{"compound": "sapphire (Al2O3)", "system": "point defect Ru_i, charge -1, spin 1/2, about C1 symmetry, nucleus: O with 3 Al at 1.86 to 2.01 Å and 1 Ru at 2.01 Å, 2.01 Å from the atom with the most spin", "method": "HSE06", "remark": "this charge is never the stable one", "smallest-magnitude principal value of the ¹⁷O hyperfine tensor [MHz]": 0.86, "oxygen-17 hyperfine interaction tensor eigenvalue with the middle absolute value [MHz]": 4.28, "¹⁷O principal hyperfine coupling constant (largest in magnitude) [MHz]": -15.1, "core-polarization contribution to the ¹⁷O isotropic hyperfine coupling constant [MHz]": 1.85}